Simulation summary

A surface Zr atom (bonded to 6 O, and to Cl of the adsorbate; 1.1 Å below the adsorbate-free surface's top heavy atom; one of 2 alike) beside intact adsorbed AlCl3 on bare monoclinic ZrO2(-111) (coverage 0.75 per nm²) was studied in r²SCAN on r²SCAN+rVV10 geometries (remark: at best metastable, as a reacted form is lower), where its Zr Bader charge (ground state) equals 2.65 e and its Bader atomic charge q(Zr) in the core-hole final state, hole charge counted equals 2.68 e. H elimination from adsorbed Rh(hfac)(CO)2, Rh(hfac)(CO)2* → Rh(CF3C(O)CC(CF3)O)(CO)2* + H*, on Rh(111) at an Si precoverage of 10.2 nm⁻² (1.57 nm² cell, hfac: hexafluoroacetylacetonate) was studied in harmonic transition-state theory on r²SCAN+rVV10//rev-vdW-DF2 (remark: the same calculation in rev-vdW-DF2 missed its lab check on clean surfaces' barriers; the barrier may be too high, as the path starts above the reactants' lowest state; the surface itself rearranges; the slab's lower magnetic state isn't used; may be too fast, as any rise to the separated fragments isn't counted), where its log10 of the reactive sticking coefficient at 300 °C equals 0.0. The C–Ti complex (C_{O}–Ti_{In}) in c-diindium trioxide (charge +2, spin 1/2, on the In site with 6 O at a mean 2.19 Å, about C1 symmetry, nucleus: Ti with 5 O at 1.97 to 2.07 Å and 1 C at 1.99 Å, part of the defect, 1.99 Å from the atom with the most spin) was studied in PBEsol on HSE06 geometries (remark: not checked against measurements), where its quadrupole coupling constant eQV_zz/h for titanium-47 equals -35.5 MHz. A gain peak (mostly the scissor of CH2 bonded to C and Mo) in the infrared difference spectrum (after less before, reacting groups only, field normal to the surface, 20 cm-1 line width) of the step O-MoCl4* + AlEt3 → O-MoEtCl3* + AlEt2Cl (earlier: MoCl5 binds at O-H and loses Cl as HCl) on α-cristobalite SiO2(101) surface with 4.9 single silanol groups per nm² (1.6 nm² cell) was studied in r²SCAN+rVV10 (remark: not checked against measurements; the product may have lower forms), where its IR intensity increase ΔI per cell, as one line of the same peak height equals 4.4 km/mol. Within r²SCAN+rVV10, the etch step (*Ge)2(*GeH)Ge• + F2(g) → (*Ge)2(*GeH)GeF + F(g) (the dangling bond taking F from F2) on (2×1) Ge(100) with one hydrogen atom chemisorbed on each atom of the surface dimers (1.28 nm² cell) (remark: not checked against measurements; other bonds change too) is found to have a ΔE (separated reactants → separated products) of -3.20 eV, an adsorbed product complex energy with respect to the isolated reactants of -6.56 eV and a desorption energy of the gas-phase product of 3.36 eV. Within LAK on r²SCAN geometries, SiC (polytype 3C, space group F-43m, dopant Ti, Si-site dopant occupancy 6.25%, concentration 3.0×10²¹ cm⁻³) (periodic array of neutral dopants, at the undoped r2SCAN lattice, no spin-orbit coupling) (remark: not checked against measurements) is found to have a lowest Ti d-level centroid in the CB, E − E_VBM of 3.44 eV, a bottom of the lowest Ti d level in the conduction band, above the valence band edge of 2.92 eV, a maximum energy of the lowest Ti d-derived band within the conduction band above E_VBM of 4.00 eV, an occupancy of the lowest Ti d level in the conduction band of 0.0 % and a titanium share of the lowest Ti d band in the conduction band of 69 %. Within r²SCAN+rVV10, an unsupported 8-cation-layer slab model of the (01-12) surface of α-Al2O3 (corundum, R-3c) (indexed on a 4.8 × 4.8 × 13.0 Å cell, with 1 × (3 O replaced by 2 N) on each face per 24 Å² cell) (remark: not checked against measurements) is found to have a diagonal component of the surface stress tensor along the 4.75 Å cell edge (tension positive) of -0.52 N/m, a surface stress in the in-plane direction orthogonal to the 4.75 Å edge of the surface cell (positive values tensile) of -0.58 N/m and an absolute shear surface stress along the 4.75 Å lattice vector of 0.00 N/m. An N atom (bonded to 2 H and C, and to Ir of the surface; donating 2 H bonds to O) of intact adsorbed MeNH2 on Ir(111), with a quarter layer of O in fcc hollows (2×2) (coverage 0.98 per nm²) was studied in r²SCAN on r²SCAN+rVV10 geometries, where its N Bader charge (ground state) equals -1.14 e, its Bader atomic charge q(N) in the core-hole final state, hole charge counted equals -1.25 e and its core-hole-induced increase in the adsorbate's Bader electron count (overestimates CT) equals 0.41. The Ti–O complex (Ti_{Si}–O_{i}) in 4H-carborundum (4H polytype, charge +1, spin 1/2, on the quasi-cubic site of Si, about Cs symmetry, nucleus: Si with 1 O at 1.69 Å and 3 C at 1.83 to 1.86 Å, 2.67 Å from the atom with the most spin) was studied in r²SCAN on HSE06 geometries, where its integrated spin magnetization in the atom's Voronoi volume equals 0.012 electrons. Within optB88-vdW//rev-vdW-DF2, the reaction Ni(CH2CHCH2)(Cp)* → Ni(CH2CCH2)(Cp)* + H* on Ni-terminated δ-Ni2Si(100) (axes b < a < c) precovered with 13.4 Si per nm² (1.05 nm² cell) (remark: the same calculation in rev-vdW-DF2 missed its lab check on clean surfaces' barriers; the surface itself rearranges; it binds differently on the clean surface) is found to have a difference in gas-referenced transition-state energy between the covered and clean surfaces (covered − clean) of 1.66 eV. Within r²SCAN ΔSCF on HSE06 geometries, an O atom (bonded to 1 C at 1.48 Å and 1 Si at 1.70 Å with an angle of 119°; 2.6 Å from the defect's centre; 0.9 Å into the amorphous SiO2 from the interface) at an O vacancy (charge 0; 3.1 Å into the amorphous SiO2 from the interface) in a stack of SiO2-covered 4H-SiC(11-20) (remark: atoms' shifts narrowly missed their lab check; one small model of the interface) is found to have an O 1s BE shift (reference: mean peak position inside the amorphous SiO2, defect absent) of -0.89 eV. the reaction Ni(iPr-dad)2(g) + 2 H2(g) → Ni(s) + 4 C2H4(g) + 4 HCN(g) + 4 CH4(g) (iPr-dad: 1,4-diisopropyl-1,4-diazabutadiene) was studied in RPBE//rev-vdW-DF2 (remark: this method missed its lab check, putting depositions too far uphill), where its electronic reaction energy ΔE_r equals 3.01 eV, its free energy change of the reaction at 200 °C, 1 bar of each gas equals -4.84 eV, its free energy change of the reaction at 300 °C, 1 bar of each gas equals -6.34 eV and its free energy change of the reaction at 400 °C, 1 bar of each gas equals -7.82 eV. The band of the umbrella of CH3 bonded to N (mixed with the antisymmetric deformation of CH3 bonded to N; 6 modes per cell) at the reacting site after the step O-H* + Hf(NMe2)4 → O-Hf(NMe2)3* + HNMe2 on β-Si3N4(0001) with 6.0 OH/nm² and 6.0 NH/nm² (1.5 nm² cell) was studied in DFT (PBEsol) (remark: not checked against measurements; the product may have lower forms), where its out-of-plane IR intensity per cell equals 3.9 km/mol. Ti(CH3)Cl3 on Al-terminated Al3Ti(110) with 3.6 preadsorbed CH3CH(CH2)CH3 per nm² (1.4 nm² cell) was studied in r²SCAN+rVV10//rev-vdW-DF2 (remark: the same calculation in rev-vdW-DF2 missed its lab check on clean surfaces; it binds differently on the clean surface), where its change in adsorbate binding energy from the clean surface (positive = weakened, negative = strengthened) equals 1.78 eV. InSb (F-43m) with Si on 6.25% of the In sites (9.0×10²⁰ cm⁻³) (periodic array of neutral dopants, at the undoped r2SCAN+rVV10 lattice, no spin-orbit coupling) was studied in DFT (r2SCAN) (remark: the same calculation in HSE06 missed its lab check), where its shift of the absorption onset to higher energy on filling the rigid bands of the undoped host with as many electrons equals 1.156 eV, its m*_e,opt of the undoped host in the RBA at matched carrier density equals 0.205 m_0 and its unscreened plasma frequency ħω_p (rigid-band model of the undoped host, same electron density) equals 2.46 eV. An O atom (bonded to 1 In and 2 Ga at 1.87 to 2.12 Å) in amorphous indium-gallium oxide (1:5 In:Ga) (defect-free, quenched sample 4) was studied in DFT (r2SCAN) (remark: such values missed their lab check; a learned potential made the glass; the sign means little, as η is near 1), where its electric quadrupole coupling constant C_Q of the O-17 nucleus equals -3.39 MHz and its quadrupolar asymmetry equals 0.90. GaN (wurtzite), Zn content 16.7% and Hf content 16.7% of cation sites ((0001) film at -2% biaxial strain, one quasi-random Ga32Zn8Hf8N48 cell, uniform polarization reversal through the layered hexagonal structure) was studied in DFT (PBEsol) (remark: not checked against measurements), where its ferroelectric switching barrier equals 447.9 meV per formula unit, its energy difference between the reversed and initial states at fixed dopant positions equals -3.6 meV per formula unit and its switched charge density along c divided by two (P_s) equals 132.8 μC cm⁻². Within hybrid DFT (HSE06), interstitial Cl in galena (PbS) in Fm-3m (with the pure elements as reservoirs) (remark: a lower state may be missing; the guest may have taken a host atom's site; not checked against measurements) is found to have a defect formation energy at mid-gap of 0.91 eV, a defect charge state q (E_F at midgap) of 1 e and an E_f(q = +1, E_F = E_VBM) of 0.50 eV. A surface Pd atom (bonded to 9 Pd, and to Si of the adsorbate; 0.1 Å above the adsorbate-free surface's top heavy atom; Pd-Pd 2.70 to 2.85 Å, Pd-adsorbate Si 2.25 Å) beside reacted SiH2Cl2 (split into Cl2Si (on Pd) and 2 × H (on Pd)) on bare Pd(111) surface (coverage 0.95 per nm²) was studied in r²SCAN on r²SCAN+rVV10 geometries (remark: other products may be lower), where its Pd Bader charge (ground state) equals -0.36 e and its Bader atomic charge q(Pd) in the core-hole final state, hole charge counted equals -0.09 e. Within harmonic transition-state theory on optB88-vdW//rev-vdW-DF2, the reaction Ru(acac)2(CO)2* + H* → Ru(acac)(CO)2* + Hacac* on Ru(0001) (Hacac: acetylacetone (enol), acac: acetylacetonate) (remark: the same calculation in rev-vdW-DF2 missed its lab check on barriers; a ligand is bound by another atom than usual; a lower path, on which other bonds change too, may exist; an H atom lies under the surface at this top, so a lower path may exist; only an estimate, as no saddle converged) is found to have a log10 of the reverse reaction rate per site in s⁻¹ at unit coverages and 300 °C of -2.0. Within DFT (r2SCAN), an I interstitial (I_{i}) in AlN2Ti in I4_1/amd, no. 141 (I takes a site of N and pushes that atom out, under 1 bar each of HI and H2, if no compound forms) (remark: not checked against measurements; the small cell strains the interstitial, raising its energy) is found to have a common logarithm of the equilibrium I-to-host atom ratio in solid solution at 100 °C of -204.3, a common logarithm of the equilibrium I-to-host atom ratio in solid solution at 400 °C of -115.8 and a common logarithm of the equilibrium I-to-host atom ratio in solid solution at 800 °C of -74.6. Within LAK with a full core hole on r²SCAN geometries, an O atom (neighbours Ga at 1.84 Å (which has 4 O), Ga at 1.88 Å (4 O), Ga at 1.97 Å (3 O); 3.52 Å from the defect) at an O vacancy (charge 0; the missing O was bonded to 1 Ga and 3 Zn; nearest metals Ga at 1.6 Å, Zn at 1.7 Å, Zn at 2.6 Å, Zn at 2.8 Å and Ga at 3.2 Å) in amorphous gallium-zinc oxide (1:5 Ga:Zn) (remark: such values missed their lab check; a learned potential made the glass) is found to have an O K-edge XAS onset shift vs. the same atom in the defect-free structure of -0.06 eV and an O K-edge absorption centroid shift relative to the same atom without the defect of 0.00 eV. Pd on Mg's site in Mg3CdTe4 in P-43m (an ordered alloy) was studied in r²SCAN+rVV10 with HSE06 band edges, where its zero-phonon line energy E_ZPL for capture of a hole by the defect with charge -1 equals 1.44 eV, its relaxation energy for hole capture in charge state -1 equals 0.24 eV, its mean energy of the phonons coupled to hole capture by a centre of charge -1 equals 18 meV, its lower bound to the Huang-Rhys S factor for hole capture at a centre in charge state -1 equals 13.2, its classical hole capture barrier (q = -1) equals 1.47 eV and its emission bandwidth at room temperature for hole capture by a center of charge -1 equals 0.27 eV. the reaction CH3CH2I* → C2H5* + I* on Mo(110) precovered with 2.3 (Cp) per nm² (1.75 nm² cell) was studied in harmonic transition-state theory on optB88-vdW//rev-vdW-DF2 (remark: the same calculation in rev-vdW-DF2 missed its lab check on clean surfaces' barriers), where its decadic logarithm of the forward rate coefficient in s⁻¹ at 200 °C equals 10.4, its decadic logarithm of the forward rate coefficient in s⁻¹ at 300 °C equals 10.9, its decadic logarithm of the forward rate coefficient in s⁻¹ at 400 °C equals 11.2 and its log10 of the reverse reaction rate per site in s⁻¹ at unit coverages and 300 °C equals -6.5.